Computed values

CoNi5 (P4/mmm), -1.6% uniaxial strain parallel to [110] by DFT (r2SCAN) => a-axis length 2.443 Å, cell parameter along the c axis 10.57 Å, density 9.276 g cm⁻³, ⟨d_NN⟩ 2.442 Å, shortest center-to-vertex distance in the Ni coordination polyhedron 2.441 Å, longest Ni–neighbour distance in the first coordination sphere 2.489 Å
CaCuIn2 (Cmcm), P = 2 GPa by DFT (PBEsol) => N(E) within ~0.2 eV of E_F 0.296 states/eV per atom